TlGaAlP3 (space group P3m1) by MACE-MPA-0 (machine-learned potential) -> lowest ω_opt(Γ) (< 0 if imaginary) 48.08 cm^-1